Computed values

* Cs3PuBr7 [Cm]: HSE computed band gap 1.79 eV
* LaMgSr2 [P4mm, No. 99]: r²SCAN log moment slope with log volume 0.23, hydrostatic bulk modulus 18.0 GPa
* GaMg5Zn4 [P4/mmm, No. 123]: r²SCAN (remark: metallic, and in good metals electrons carry most of the heat) bulk over shear modulus 2.59, longitudinal sound speed 4.48 km/s, transverse sound speed 2.26 km/s, mean sound speed 2.54 km/s, Debye temperature 290 K, minimum lattice thermal conductivity 0.74 W/(m K)
* In2Sn [Fm-3m, No. 225]: r²SCAN absorption of a small sphere in water (400 to 700 nm) 9.7 μm²/μm³, absorption of a small sphere in water (700 to 1350 nm) 2.3 μm²/μm³
* AuLa4 [I4/mmm, No. 139]: r²SCAN net spin moment (with spin-orbit coupling) 1.12 μB per formula unit
* CsTe2Y [R-3m, No. 166]: HSE computed least direct gap 2.75 eV, computed band gap with spin-orbit coupling 1.63 eV, computed least direct gap with spin-orbit coupling 2.43 eV
* Br4CuRb2 [P4/mmm, No. 123]: r²SCAN+rVV10 shifted to the HSE06 gap computed onset above band gap 0.05 eV, onset of direct absorption at 10 per μm 2.27 eV, direct absorption at 589 nm 0.00 per μm, efficiency of an ideal solar cell 0.5 μm thick by direct absorption 12.4 %
* AsBaBrSr [R3m, No. 160]: r²SCAN+rVV10 mean electron effective mass 0.46 m_e